compound & symmetry & method & mean Bader basin volume V_Bader of Ru [Å3] & mean Bader basin volume V_Bader of Pd [Å3] & mean Bader basin volume V_Bader of Ga [Å3] \\
\hline
Ru2PdGa3 & Cmmm & DFT (r2SCAN) & 16.5 & 16.1 & 11.1 \\